Computed values

With r²SCAN, we obtain for HfZrGeTiO8 in P2, No. 3 (remark: doubtful: it includes the strain energy of another functional's geometry) an energy of mixing ΔE_mix (reference states: HfZr2TiO8 and HfGe2TiO8, both in space group C222) of 14.58 meV/atom.